Computed values

β-Si3N4(0001) terminated by 6.0 NH2 and 6.0 NH per nm², after substitution of 2.0 NH2 per nm² by Br, 1.50 nm² slab cell
functional: RPBE//r²SCAN+rVV10
shift of the vacuum level from the unmodified surface, relative to the potential deep in the slab: 0.92 eV

4H-SiC(0001), with one H on each top Si atom, after adsorbing 3.1 HCl per nm², 0.98 nm² slab cell
functional: r²SCAN+rVV10
remark: a rebuilt layer, which a real surface needn't reach; on the hexagonally stacked one of this polytype's two terraces; this method missed its lab check on level shifts
shift of the vacuum level from the unmodified surface, relative to the potential deep in the slab: 0.39 eV

initially clean (10-10) surface of GaN after 4.1 N per nm² have each been replaced by 3 Cl, 0.99 nm² slab cell
functional: r²SCAN+rVV10
remark: a rebuilt layer, which a real surface needn't reach
shift of the vacuum level from the unmodified surface, relative to the potential deep in the slab: 1.57 eV

initially bare Si0.5Ge0.5(100), with buckled dimers (p(2×2)), after adsorbing 13.1 F per nm², 1.23 nm² slab cell
functional: rev-vdW-DF2//r²SCAN+rVV10
remark: a rebuilt layer, which a real surface needn't reach; one random arrangement of the alloy; r2SCAN+rVV10 missed its lab check on level shifts
shift of the vacuum level from the unmodified surface, relative to the potential deep in the slab: 1.28 eV

Si(110), H-capped at every top Si atom, with F in place of 4.8 H per nm², 1.25 nm² slab cell
functional: rev-vdW-DF2//r²SCAN+rVV10
remark: r2SCAN+rVV10 missed its lab check on level shifts
shift of the vacuum level from the unmodified surface, relative to the potential deep in the slab: 0.83 eV

α-quartz SiO2(0001) with 9.7 OH per nm² before adsorption, all in geminal Si(OH)2 pairs, after taking up 0.7 HF per nm², 1.44 nm² slab cell
functional: RPBE//r²SCAN+rVV10
shift of the vacuum level from the unmodified surface, relative to the potential deep in the slab: -0.25 eV

Ge(100)-p(2×2) + 3.1 Br/nm², adsorbed on the bare buckled-dimer surface, 1.28 nm² slab cell
functional: r²SCAN+rVV10
remark: this method missed its lab check on level shifts
shift of the vacuum level from the unmodified surface, relative to the potential deep in the slab: 0.74 eV

monolayer MoS2, after replacing 5.7 S per nm² by Cl, 1.40 nm² cell
functional: HSE06//r²SCAN+rVV10
remark: a rebuilt layer, which a real surface needn't reach
shift of the vacuum level from the unmodified surface, relative to the potential deep in the slab: -0.69 eV

surface of amorphous Al2O3, initially clean, with HCl adsorbed at an areal density of 0.9 nm⁻², 1.11 nm² slab cell
functional: rev-vdW-DF2//r²SCAN+rVV10
remark: a rebuilt layer, which a real surface needn't reach; one patch of a glass that a learned potential made
shift of the vacuum level from the unmodified surface, relative to the potential deep in the slab: 0.27 eV

surface obtained by adsorbing 1.7 HBr per nm² on the bare (111) face of bixbyite-structured In2O3, 1.78 nm² slab cell
functional: HSE06//r²SCAN+rVV10
shift of the vacuum level from the unmodified surface, relative to the potential deep in the slab: 0.00 eV

HF/InP(110) (6.1 molecules nm⁻² adsorbed on the clean surface), 1.47 nm² slab cell
functional: RPBE//r²SCAN+rVV10
remark: r2SCAN+rVV10 missed its lab check on level shifts
shift of the vacuum level from the unmodified surface, relative to the potential deep in the slab: 0.48 eV

hydroxylated monoclinic HfO2(-111) with 2.3 terminal and 2.3 bridging OH per nm², after adsorption of 4.6 HF per nm², 1.31 nm² slab cell
functional: rev-vdW-DF2//r²SCAN+rVV10
remark: a rebuilt layer, which a real surface needn't reach
shift of the vacuum level from the unmodified surface, relative to the potential deep in the slab: -0.49 eV

HCl/MgO(100) (5.7 molecules nm⁻² adsorbed on the clean surface), 1.41 nm² slab cell
functional: r²SCAN+rVV10
remark: a rebuilt layer, which a real surface needn't reach
shift of the vacuum level from the unmodified surface, relative to the potential deep in the slab: 2.55 eV

reconstruction of the clean β-phase Ga2O3 (010) face, decorated with 20.4 hydrogen adatoms per nm², 1.37 nm² slab cell
functional: rev-vdW-DF2//r²SCAN+rVV10
remark: a rebuilt layer, which a real surface needn't reach
shift of the vacuum level from the unmodified surface, relative to the potential deep in the slab: -1.38 eV

initially bare α-MoO3(010), after adsorbing 3.1 HF per nm², 1.29 nm² cell
functional: HSE06//r²SCAN+rVV10
remark: the slab may be too thin
shift of the vacuum level from the unmodified surface, relative to the potential deep in the slab: 0.05 eV

initially bare m-ZrO2(-111) after adsorption of 1.5 HF/nm², 1.33 nm² slab cell
functional: rev-vdW-DF2//r²SCAN+rVV10
shift of the vacuum level from the unmodified surface, relative to the potential deep in the slab: -0.22 eV

a rearranged form of hydroxylated hexagonal La2O3(0001), with OH, after replacing 10.0 OH per nm² by Br, 1.20 nm² cell
functional: rev-vdW-DF2//r²SCAN+rVV10
remark: a rebuilt layer, which a real surface needn't reach
shift of the vacuum level from the unmodified surface, relative to the potential deep in the slab: 2.24 eV

HCl-treated TiO2 anatase (101) (bare before treatment, 2.6 HCl/nm² adsorbed), 1.16 nm² slab cell
functional: RPBE//r²SCAN+rVV10
shift of the vacuum level from the unmodified surface, relative to the potential deep in the slab: 0.61 eV

restructured a-InGaZnO4 with OH groups after adsorption of 5.2 HF molecules per nm², 1.16 nm² slab cell
functional: RPBE//r²SCAN+rVV10
remark: a rebuilt layer, which a real surface needn't reach; one patch of a glass that a learned potential made
shift of the vacuum level from the unmodified surface, relative to the potential deep in the slab: 0.80 eV

hydroxylated rutile SnO2(110), with 4.7 terminal OH and 4.7 bridging OH per nm², after replacing 0.8 OH per nm² by Cl, 1.29 nm² cell
functional: RPBE//r²SCAN+rVV10
remark: sensitive to the slab's thickness
shift of the vacuum level from the unmodified surface, relative to the potential deep in the slab: 0.19 eV

clean C(100)-(2×1) surface of diamond, with symmetric dimers, after uptake of 7.9 H atoms/nm², 1.01 nm² slab cell
functional: rev-vdW-DF2//r²SCAN+rVV10
remark: r2SCAN+rVV10 missed its lab check on level shifts; r2SCAN+rVV10's magnetism here may be an artefact
shift of the vacuum level from the unmodified surface, relative to the potential deep in the slab: -1.49 eV

hydroxylated wurtzite ZnO(0001) with 5.6 bridging OH per nm², after adsorbing 7.4 HCl per nm², 1.08 nm² slab cell
functional: r²SCAN+rVV10
remark: a rebuilt layer, which a real surface needn't reach; the polar slab has an unscreened field
shift of the vacuum level from the unmodified surface, relative to the potential deep in the slab: 2.58 eV

AlN(0001) with 75% of the surface Al atoms terminated by NH2 and 25% by NH3, after replacement of 1.0 NH2/nm² with Cl, 1.00 nm² slab cell
functional: r²SCAN+rVV10
remark: the polar slab has an unscreened field
shift of the vacuum level from the unmodified surface, relative to the potential deep in the slab: 0.53 eV